Sn₃Ga₂In (I4̄m2) was studied in LDA, where its calculated band gap equals 0.0 eV.